a-Ga₂O₃, Ga atom (bonded to 5 O; 2.59 Å from the defect) at interstitial H (charge -1; as a hydroxyl; nearest metals Ga at 2.4 Å, Ga at 2.5 Å, Ga at 2.6 Å, Ga at 2.6 Å and Ga at 2.9 Å) by HSE06 on r2SCAN geometries (remark: such values missed their lab check; a learned potential made the glass; metals trap two of the electrons; includes a lasting rearrangement of the glass) => ⁷¹Ga C_Q 24.1 MHz
silicon, Au-Sb pair (Au_Si–Sb_Si), charge +1, spin 1/2, about Cs symmetry, nucleus: Sb with 3 Si at 2.53 to 2.54 Å and 1 Au at 2.61 Å, part of the defect, 4.08 Å from the atom with the most spin by HSE (remark: the ground state is unsure) => ¹²¹Sb nuclear quadrupole coupling constant 267 MHz, EFG asymmetry parameter η 0.04, Voronoi spin population of the atom 0.014 electrons, s-orbital spin population in the atom's PAW sphere -0.001 electrons, atomic p spin population ρ_p (PAW sphere) 0.002 electrons, d-orbital spin population in the atom's PAW sphere 0.004 electrons
Ti(C₆H₆)₂ on Si-terminated C54 TiSi₂(111) with 8.8 preadsorbed Cl atoms per nm², surface cell area 1.82 nm² by r2SCAN+rVV10//rev-vdW-DF2 (remark: the same calculation in rev-vdW-DF2 missed its lab check on clean surfaces; the surface itself rearranges; an adsorbed state may be short-lived; the layer has a lower arrangement that the search missed; may include a further rebuilding of the surface; it binds differently on the clean surface) => ΔE_ads relative to the clean surface (positive = weaker adsorption) -0.28 eV
gas-phase reaction Ti(tBu)(OMe)3 → Ti(OMe)3 + tBu by a collision-limit estimate on PBE0-D3(BJ) (remark: not checked against measurements) => common logarithm of an upper bound on the high-pressure-limit rate constant in s⁻¹ at 200 °C -0.1, common logarithm of an upper bound on the high-pressure-limit rate constant in s⁻¹ at 300 °C 3.6, common logarithm of an upper bound on the high-pressure-limit rate constant in s⁻¹ at 400 °C 6.1
amorphous In-Zn mixed oxide with a molar In-to-Zn ratio of 2:1, O atom (bonded to 3 In and 1 Zn; 3.14 Å from the defect) at interstitial H (charge -1; as H on metal; nearest metals In at 1.8 Å, In at 1.8 Å, In at 3.2 Å, In at 3.5 Å and In at 3.6 Å) by HSE06 on r2SCAN geometries (remark: such values missed their lab check; a learned potential made the glass; usually not the lowest form at this charge; includes a lasting rearrangement of the glass; the sign means little, as η is near 1) => C_Q (e²qQ/h) of ¹⁷O 1.81 MHz
gas-phase formation of SiI₃OCH₃ and CH₃OH from SiI₂(OCH₃)₂ and HI by protonolysis by PW6B95-D3(BJ)//ωB97X-D3(BJ) => molar reaction enthalpy Δ_rH at T = 298 K 39.6 kJ/mol
Zr(NEtMe)4 adsorbed on bare InP(110), undissociated, 0.51 molecules/nm² by rev-vdW-DF2//r2SCAN+rVV10 (remark: the same calculation in r2SCAN+rVV10 missed its lab check) => binding energy to the surface (negative if bound) -1.70 eV
carbon (Fd3̄m, No. 227), Mg-vacancy pair (Mg_C–V_C), charge +1, spin 3/2, about C2h symmetry, nucleus: C with 3 C at 1.48 to 1.52 Å and 1 Mg at 2.10 Å, 2.79 Å from the atom with the most spin, mean of 4 alike by HSE (remark: a state with opposed spins is lower; the ground state is unsure) => isotropic HFCC for ¹³C 31.4 MHz, ¹³C anisotropic hyperfine parameter b (A∥ = a + 2b) 11.3 MHz, Voronoi spin population of the atom 0.295 electrons, s-orbital spin population in the atom's PAW sphere 0.019 electrons, atomic p spin population ρ_p (PAW sphere) 0.181 electrons
bare Ni(111), surface Ni atom (bonded to 9 Ni, and to O and C of the adsorbate; 0.1 Å above the adsorbate-free surface's top heavy atom; one of 2 alike) beside reacted Mo(CO)6 (split into C5MoO5 (on Ni) and CO (on Ni)), coverage 1.20 per nm² by PBEsol ΔSCF on r2SCAN+rVV10 geometries (remark: its lab check passed, but had no case like this; other products may be lower; about the mean of a spin-split line) => E_B(Ni 2p3/2) − E_B(substrate Ni 2p3/2) -0.23 eV
surface step MeCp* → cyclo[C(CH₂)CHCHCHCH]* + H* on Rh(100) by rev-vdW-DF2 (remark: this method missed its lab check) => reaction barrier measured from the adsorbed reactant 0.34 eV
bare m-HfO₂(1̄11) surface, Cl atom (bonded to Mo; 2.4 Å above the adsorbate-free surface's top heavy atom) of intact adsorbed MoOCl4, coverage 0.76 × 10¹⁴ cm⁻² by r2SCAN ΔSCF on r2SCAN+rVV10 geometries (remark: its lab check passed, but had no case like this) => binding energy E_b of the chlorine 2p3/2 level with respect to the vacuum level of the surface without adsorbates (calibrated to one measured line) 204.29 eV
GeO₂ (amorphous), reaction Ge-O + HCl → Ge-Cl + H-O of one molecule with one Ge-O bond, scissile bond of 1.74 Å chosen to give a low-energy product, attacked Ge center 4-fold coordinated by O, departing O 2-fold by Ge with a bond angle of 136° by r2SCAN+rVV10 (remark: barely checked against measurements; a learned potential made the glass; probably about 0.2 eV too low, to judge by coupled cluster on molecules; the attacked bond doesn't fully break) => ΔE‡ (relative to the separated gas molecule and glass) 0.20 eV, activation energy relative to the molecule's lowest-energy state next to the bond 0.68 eV
monoclinic zirconia, Nb-vacancy pair (Nb_Zr–V_O), charge -2, spin 1/2, on the O site with 4 Zr at a mean 2.21 Å, about C1 symmetry, nucleus: Nb with 6 O at 2.07 to 2.36 Å, part of the defect and with the most spin by r2SCAN on HSE06 geometries (remark: not checked against measurements) => ⁹³Nb quadrupolar coupling constant (C_Q) -14.4 MHz
AlP (F-43m) with O on 6.25% of the P sites (1.5×10²¹ cm⁻³), periodic array of neutral dopants, at the undoped r2SCAN lattice, site symmetry 3m, no spin-orbit coupling by TASK on r2SCAN geometries (remark: not checked against measurements) => calculated mean in-gap impurity-band position ⟨E_IB⟩ − E_VBM (majority spin) 1.61 eV, calculated lowest energy of the dopant-induced majority-spin band in the gap, referenced to the top of the valence band 1.31 eV, calculated highest energy of the dopant-induced gap band in the majority spin channel with respect to the VBM 1.69 eV, occupancy of the majority-spin in-gap impurity band 100 %, percentage oxygen character of the dopant-induced in-gap band in the majority spin channel 14 %, contribution from the neighbours of O to the impurity band in the band gap (majority spin) 36 %
slab of Al₀.₂₅Ga₀.₇₅N with Si₃N₄-covered polar faces, N vacancy (charge +3; 3.3 Å into the Al0.25Ga0.75N from the interface at the N face (000-1) of Al0.25Ga0.75N; nearest its centre are Al at 2.2 Å, Ga at 2.3 Å and Ga at 2.3 Å) in a stack by PBEsol on HSE06 geometries (remark: atoms' shifts narrowly missed their lab check; one small model of the interface) => initial-state N 1s BE shift due to the defect for the atom with the higher of 2 distinct values 3.1 Å from its center 1.27 eV, initial-state N 1s binding-energy shift caused by the defect (one atom 3.2 Å from the defect's centre, the 4th highest in value of 4 sorts there) 0.65 eV, defect-induced N 1s BE shift without final-state effects (one atom 3.2 Å from the defect center, 3rd highest signed value of the 4 site types there) 1.07 eV, initial-state defect-induced N 1s BE shift (mean of 2 atoms, 3.2 Å from the defect's centre, 2nd highest of 4 sorts there) 1.15 eV, defect-induced ΔE_B(N 1s) (initial state, one atom 3.2 Å from the defect center, highest of 4 distinct values there) 1.23 eV, defect-induced N 1s XPS binding energy shift in the initial-state approximation for the one atom of the lower-valued of 2 types located 3.3 Å from the center of the defect 0.69 eV
Mo(110)-(2×1)-O surface, 0.5 ML O in threefold hollows, band of the symmetric N-H stretch of weakly hydrogen-bonded NH2 bonded to two Mo (one mode per cell) at the reacting site after the step NH3 → NH2* + H* (NH3 dissociates at a bond to H), cell area 1.1 nm² by rev-vdW-DF2 (remark: not checked against measurements; the product may have lower forms) => absolute IR intensity A per cell (E-field perpendicular to the surface) 5.7 km/mol